Zr6AlTe2 (P-62m, no. 189)
functional: r²SCAN
upper limit of the phonon spectrum: 430 cm⁻¹
average phonon frequency: 158 cm⁻¹
Debye characteristic temperature from the first moment of the phonon spectrum: 303 K
largest gap in the vibrational density of states (VDOS): 107 cm⁻¹
vibrational zero-point energy: 29.4 meV per atom
heat capacity per unit mass at constant volume and 298 K: 0.255 J/g·K

Ag2Cr2AsS6 (C2/m, no. 12)
functional: r²SCAN and PBEsol+U
maximum polar-mode LO frequency ω_LO: 396 cm⁻¹

Cs3(B12H12)Cl (R-3m, no. 166), conduction electrons
functional: r²SCAN + SOC
thermoelectric power at 600 K and a carrier density of 1e+18 cm⁻³: -502 μV K⁻¹
thermoelectric power at 600 K and a carrier density of 1e+19 cm⁻³: -308 μV K⁻¹
thermoelectric power at 600 K and a carrier density of 1e+20 cm⁻³: -151 μV K⁻¹
thermoelectric power at 600 K and a carrier density of 1e+21 cm⁻³: -62 μV K⁻¹

Ca2Pt2Ga (C2/c, no. 15)
functional: PBEsol + SOC
Drude plasma energy: 2.1 eV
root mean square electron velocity on the Fermi surface: 0.32 ×10⁶ m/s
total density of states at E_F (spin up + spin down): 0.34 per eV per atom
λ_ep: 0.25
transport electron-phonon coupling constant: 0.23
phonon energy at which the cumulative transport electron-phonon coupling reaches half its total: 12 meV

soddyite (U2SiO8·2H2O)
functional: r²SCAN
one-dimensional r.m.s. amplitude of vibration of uranium atoms at 0 K: 0.030 angstrom
one-dimensional r.m.s. amplitude of vibration of hydrogen atoms at 0 K: 0.162 angstrom
one-dimensional r.m.s. amplitude of vibration of silicon atoms at 0 K: 0.041 angstrom
one-dimensional r.m.s. amplitude of vibration of oxygen atoms at 0 K: 0.066 angstrom

CoZrSbO6 (P42nm, no. 102)
functional: r²SCAN+U and HSE06
electronic dielectric constant: 4.92
phonon contribution to the static permittivity: 26.8
optical index n: 2.22
birefringence: 0.060
below-gap reflectance: 0.143
electronic polarizability α_e: 14.1 Å³ per formula unit

zero-dimensional perovskite Cs4SnBr6
functional: r²SCAN+rVV10
one-dimensional r.m.s. amplitude of vibration of cesium atoms at 0 K: 0.053 angstrom
one-dimensional r.m.s. amplitude of vibration of tin atoms at 0 K: 0.046 angstrom
one-dimensional r.m.s. amplitude of vibration of bromine atoms at 0 K: 0.059 angstrom

Na2Ga2GeS6 (Fdd2), electrons
functional: HSE06 + SOC
thermoelectric power at 600 K and a carrier density of 1e+18 cm⁻³: -494 μV K⁻¹
thermoelectric power at 600 K and a carrier density of 1e+19 cm⁻³: -303 μV K⁻¹
thermoelectric power at 600 K and a carrier density of 1e+20 cm⁻³: -152 μV K⁻¹
thermoelectric power at 600 K and a carrier density of 1e+21 cm⁻³: -51 μV K⁻¹